rhombohedral Cd2SiGeO6 in No. 148, R-3-ordered, unlike-pair fraction 0% by hybrid DFT (HSE06) => computed electronic band gap 3.7 eV
rhombohedral Ag6AsPO8 in No. 146 by DFT (r2SCAN) => computed electronic band gap 0.7 eV
HfMo2CrN4 in P-6m2, P-6m2 order with 14% unlike pairs by DFT (r2SCAN) => computed electronic band gap 0.0 eV
rhombohedral Ba2LaRuO6 in No. 148, +3% uniaxial strain parallel to [0001] by PBE0 => computed electronic band gap 3.1 eV